Calculated properties

[PBE0-D3(BJ)//ωB97X-D3(BJ)] gaseous i-C3F7I, name: heptafluoro-2-iodopropane: vertical ionization potential = 10.32 eV, adiabatic ionization energy = 10.13 eV
[rev-vdW-DF2] an adlayer of atomic H on Si-terminated tetragonal WSi2(112), 1.24 nm² cell (remark: the surface itself rearranges): eΦ at an adsorbate coverage of 19.3 per nm² = 4.79 eV, average net Bader charge on each adsorbate at 19.3 nm^-2 = -0.55 e
[DFT (PBEsol)] molybdenum (space group Im-3m, no. 229), Si solute substituting for Mo at the edge dislocation with Burgers vector 1/2⟨111⟩, 1/2⟨111⟩(110) slip system, dislocation line along ⟨112⟩, one defect every 7.7 Å along the dislocation (remark: the same calculation in r2SCAN missed its lab check in other metals): Eb to the dislocation, positive if attractive = 1.04 eV
[hybrid DFT (HSE06)] ZrO2:Te (6.25 cat%) in the monoclinic P21/c phase, cell and ions relaxed to zero stress, single Zr30Te2O64 SQS cell (remark: not checked against measurements): smallest pseudocubic lattice constant = 5.170 Å, pseudocubic lattice parameter bpc, with apc ≤ bpc ≤ cpc = 5.204 Å, longest pseudocubic lattice parameter = 5.349 Å
[HSE06-D3(BJ)//r²SCAN+rVV10] GaN(0001), with three F for every four top Ga atoms, etch step *GaF2 + *N + HF(g) + HF(g) → *GaF2-F + *N-H + HF(g) (HF splitting its H-F bond over GaF2 and N, with a second HF as the proton's relay), 1.05 nm² surface cell (remark: not checked against measurements; a barrierless path may exist; a higher saddle may lie on the way; the polar slab has an unscreened field; the saddle covers only a later part of the step): intrinsic barrier from the adsorbed state = 2.40 eV, energy of the transition state relative to the isolated reactants = 0.19 eV
[r²SCAN-D4//ωB97X-D3(BJ)] gaseous CH2FCF3, name: 1,1,1,2-tetrafluoroethane (remark: not checked against measurements; the ion is at best metastable): EA_ad (anion greatly elongated) = -0.31 eV, vertical photodetachment energy of the anion (markedly stretched structure) = 2.70 eV
[r²SCAN+rVV10] ethanoic acid adsorbed on an uncovered copper (100) surface, molecularly adsorbed at 0.99 per nm²: adsorbate charge state from Bader charge analysis (net charge, electron gain negative) = -0.04 e, ΔΦ = -0.94 eV
[ωB97M-V/C-PCM//B3LYP-D4] the aqueous cleavage of the Si-O bond of Si(OH)3-OPO(OH)2 (a cluster model of phosphosilicate glass) by water (helped by H3PO4), 3 further explicit waters, etchant at 1 mol/L, associative path (remark: this method missed its lab check): ΔGRC relative to isolated reactants (T = 25 °C) = -4.2 kJ mol⁻¹, relative Gibbs energy of TS1 (Si-O formation, 25 °C, separated reactants taken as zero) = 24.7 kJ mol⁻¹, relative free energy ΔG of the adduct IM1 at 25 °C (separated reactants taken as zero) = 18.2 kJ mol⁻¹, Gibbs free energy of the second intermediate (adduct) relative to the separated reactants at 25 °C = 33.9 kJ mol⁻¹, ΔG(separated reactants → Si-O cleavage TS3) at 25 °C = 39.1 kJ mol⁻¹, free energy of the product complex with respect to the isolated reactants at 25 °C = 16.2 kJ mol⁻¹